Q: What does HSE06 give for substitutional Mn on the Si site (MnSi) in zinc blende Si0.5Ge0.5 (an ordered alloy, charge 0, spin 3/2, about C3v symmetry, nucleus: Ge with 4 Si at 2.40 to 2.41 Å, 6.05 Å from the atom with the most spin, mean of 6 alike) (remark: may be spin-contaminated; sensitive to the k-mesh; the isotropic part lacks core polarization)?
A: The principal ⁷³Ge hyperfine value (smallest in size) is 0.16 MHz, the principal ⁷³Ge hyperfine value (middle in size) is 0.19 MHz and the principal ⁷³Ge hyperfine value (largest in size) is 1.79 MHz.

Q: What does HSE06 give for substitutional W (WGe) in Ge (at the measured lattice, charge -1, spin 1/2, about D2d symmetry, nucleus: Ge with 4 Ge at 2.44 to 2.46 Å, 4.01 Å from the atom with the most spin, mean of 8 alike) (remark: the isotropic part lacks core polarization)?
A: The principal ⁷³Ge hyperfine value (smallest in size) is -0.76 MHz, the principal ⁷³Ge hyperfine value (middle in size) is -0.81 MHz and the principal ⁷³Ge hyperfine value (largest in size) is -1.31 MHz.